First-principles data

Formula  Space group  Case  Functional  Remark  Formation enthalpy [eV atom⁻¹]
trigonal Ce2AgAuGe2  P3m1  -  DFT (r2SCAN)  -  -0.79
Fe6SiGe  P4/mmm  spins ferromagnetic  DFT (r2SCAN)  doubtful: it includes the strain energy of another functional's geometry  -0.07
tetragonal AgPd5AlGa  I4mm  -  AM05  doubtful: it includes the strain energy of another functional's geometry  -0.51
monoclinic ordered NaAl0.5Ga0.5S2  C2  -  DFT (LDA)  -  -1.19
C17Fe5NiO16  P-1  -  r2SCAN+D3(BJ)  doubtful: the cell isn't fully relaxed  -0.66
orthorhombic La2Co2PbGe3Si2  Iba2  -  DFT (LDA)  doubtful: it includes the strain energy of another functional's geometry  -0.51
tetragonal CoPt4Fe3  I4/mmm  -  hybrid DFT (HSE06)  not the ground state; doubtful: the cells may be in different spin or electronic states, so their differences needn't come from the stated change  -0.56
cubic CoFe7  Fm-3m  -  hybrid DFT (HSE06)  doubtful: it includes the strain energy of another functional's geometry  0.06
HfFeAl5  P4/mmm  -  rSCAN  doubtful: it includes the strain energy of another functional's geometry  -0.36
B5SbAs4  R3m  -  SCAN  -  0.04
hexagonal Pd2Ni3In3  P-62m  -  MACE-MPA-0 (machine-learned potential)  -  -0.14
hexagonal BaAg2Si  P6_3/mmc  -  DFT (LDA)  doubtful: it includes the strain energy of another functional's geometry  -0.20
tetragonal UAsSe  P4/nmm  -  MACE-MPA-0 (machine-learned potential)  -  -0.96
rhombohedral Ta3WCo8  R3m  ferromagnetic order  DFT (r2SCAN)  doubtful  -0.07
monoclinic Rb2CaSn2Se4  C2/m  -  PET-OMat-S (machine-learned potential)  -  -1.06
rhombohedral GdYP2  R-3m  -  DFT (r2SCAN)  doubtful: it includes the strain energy of another functional's geometry  -1.82
trigonal ordered Si0.5Ge0.5O2  P-3m1  -  rVV10  -  -2.00
monoclinic B2SbAs  Cm  Cm configuration, 56% heteroatomic pairs  PET-MAD-S 1.6 (machine-learned potential)  -  0.16
hexagonal CaAgSb  P-6m2  -  SCAN  doubtful: it includes the strain energy of another functional's geometry  -0.74
monoclinic HfWO5  C2/m  Cm configuration, 71% heteroatomic pairs  DFT (r2SCAN)  -  -2.91
monoclinic ordered Sn0.875Si0.125  Cm  -  DFT-PBEsol  -  0.07
trigonal InNiGaF6  P312  -  DFT-PBEsol  -  -2.08
Mn4Fe3Ni  Fmmm  -  TM  doubtful: it includes the strain energy of another functional's geometry  0.12
CaCu  Pm-3m  -  hybrid DFT (HSE06)  -  -0.01
tetragonal Ir2CoCuAl2  P4mm  -  DFT-PBEsol  -  -0.46
orthorhombic Hf3Ti2In3  Immm  -  SOGGA  doubtful: it includes the strain energy of another functional's geometry  -0.20
rhombohedral ordered In0.8Ga0.2As0.8P0.2  R3m  -  rSCAN  doubtful: it includes the strain energy of another functional's geometry  -0.36
Zn2Ge  Fm-3m  -  MACE-MPA-0 (machine-learned potential)  -  0.06
trigonal Ga2Al4AsSb5  P3m1  -  GAM  -  0.18
triclinic ordered CsSbTe0.5Se1.5  P1  -  PET-OMat-S+D3(BJ) (machine-learned potential)  -  -0.63
trigonal BaIrAlO6  P-31m  -  SevenNet-l3i5 (machine-learned potential)  -  -1.65
tetragonal CrCo4Al3  P4/mmm  -  RPA@PBEsol  doubtful: it includes the strain energy of another functional's geometry  -0.32